Computed values

HSE06 predicts that NaAgO (No. 139) has a net spin moment of 0.00 Bohr magnetons per atom.

r²SCAN predicts that LiMgIrIn (No. 216) has an atomic volume of 16.3 Å3/atom.

r²SCAN gives Li₂B₂S₅ (No. 63) an enthalpy of formation of -0.83 eV per atom.

r²SCAN predicts that CaC₂ (calcium acetylide) (No. 139) has a mass per unit volume of 2.23 g/cm³, a decomposition energy ΔEd (compound minus competing phases) of 94 meV per atom and an atomisation energy per atom of 5.91 eV per atom. Experiment gives CaC2 (I4/mmm) a density of 2.22 g/cm³ (tetragonal, 298 K).